When AgAcF$_4$ (space group P4/mmm) is calculated with r²SCAN, the electron band mass is 0.52 m₀.
We ran r²SCAN+rVV10 shifted to the HSE06 gap on Ag$_2$HgI$_4$ (silver tetraiodomercurate(II)) (space group P$\bar{4}$2m) and found that its long-wavelength index of refraction is 2.27, its clamped-ion dielectric permittivity ε(∞) is 5.13, its n(589 nm) is 2.57, its birefringence Δn at long wavelengths is 0.015, its birefringence (λ = 589 nm) is 0.014 and its photon energy hν at the 1 per micron onset of direct absorption is 2.05 eV.
When Ni$_7$Ta (space group P$\bar{6}$m2) is calculated with r²SCAN, the bulk elastic modulus is 228 GPa.
We ran r²SCAN on Zr$_3$AsN (space group Cmcm) and found that its interband contribution to ε$_2$ at 0.5 eV is 50, its interband contribution to ε$_2$ at 0.75 eV is 45, its interband contribution to ε$_2$ at 1 eV is 40, its interband contribution to ε$_2$ at 1.25 eV is 30, its interband contribution to ε$_2$ at 1.5 eV is 26 and its interband contribution to ε$_2$ at 2 eV is 20.
We ran r²SCAN on Pt$_2$CaSi$_2$ (space group P4/nmm) and found that its bare plasma frequency ω$_{pl}$ is 4.95 eV, its rms electron group velocity at E$_F$ is 6.37 ×10⁵ m/s, its ρλ is 13.0 ×10⁻¹⁶ Ω m², its minimum plasma energy ħω_p is 2.17 eV, its maximum Drude plasma frequency is 5.86 eV and its best-axis ρλ is 9.23 ×10⁻¹⁶ Ω m².
We ran r²SCAN on Nb3WMo4 (space group P4/mmm) and found that its shear modulus G is 95.0 GPa, its Young modulus is 252 GPa, its Poisson coefficient is 0.33, its density ρ is 10.7 g/cm³, its bulk modulus of elasticity is 242 GPa and its universal elastic anisotropy index is 0.56.
We ran r²SCAN on Al$_4$Y$_3$Si$_6$ (space group P$\bar{3}$m1) and found that its interband contribution to ε$_2$ at 0.5 eV is 45, its interband contribution to ε$_2$ at 0.75 eV is 28, its interband contribution to ε$_2$ at 1 eV is 19, its interband contribution to ε$_2$ at 1.25 eV is 16, its interband contribution to ε$_2$ at 1.5 eV is 16 and its interband contribution to ε$_2$ at 2 eV is 20.
When MoYBa$_2$O$_6$ (space group C2/m) is calculated with HSE, the max. abs. magnetic moment per Mo atom (within atomic spheres) is 0.49 μ_B.
We ran r²SCAN on Sn$_3$Zr$_5$Se (space group P6$_3$/mcm) and found that its 4p orbital population per Se atom (occupied states) is 4.4 and its occupied Se 4p band center relative to the Fermi level is -5.34 eV.
When RhCdF$_5$ (space group C2/c) is calculated with r²SCAN, the electron band mass is 1.70 m₀.
We ran r²SCAN on Ru$_4$ScY (space group F$\bar{4}$3m) and found that its main component V$_{zz}$ of the EFG tensor at Y is 0.00 ×10²¹ V/m², its main component V$_{zz}$ of the EFG tensor at Sc is 0.00 ×10²¹ V/m², its main component V$_{zz}$ of the EFG tensor at Ru is -1.81 ×10²¹ V/m², its η$_Q$(Ru) is 0.00, its abs(C$_Q$) for Ru is 20.1 MHz and its highest-frequency Ru NQR line is 6.04 MHz.
We ran r²SCAN+rVV10 on Sn$_2$AgSeS$_3$ (space group R$\bar{3}$m) and found that its interband contribution to ε$_2$ at 3 eV is 5.3 and its interband contribution to ε$_2$ at 5 eV is 9.5.
We ran r²SCAN on AlMg$_2$Sc$_3$ (space group P$\bar{3}$m1) and found that its D(E$_F$) is 0.86 per eV per atom.
We ran r²SCAN+U on PuCa$_6$O$_8$ (space group Fm$\bar{3}$m) and found that its average Bader volume per Ca atom is 12.1 Å³, its average Bader volume per Pu atom is 15.4 Å³ and its average Bader volume per O atom is 17.0 Å³.
When AgBa$_2$P (space group R$\bar{3}$m) is calculated with r²SCAN+rVV10, the electron band mass is 0.37 m₀.
When Ni2RuIrAl4 (space group R-3m) is calculated with r²SCAN, the first-neighbor distance r(Ni–Al) is 2.53 Å, the first-neighbor distance r(Ru–Al) is 2.53 Å and the first-neighbor distance r(Ir–Al) is 2.55 Å.